formula	symmetry	functional	V/N [A^3/atom]
MoSe	C2/m, No. 12	r2SCAN+rVV10	20.0
Au2Al3Si5	P2/c, No. 13	r²SCAN	19.4
Zr3CoZn	P4/mmm, No. 123	r²SCAN	18.7
Ni6Ir	Cmcm, No. 63	r²SCAN	11.2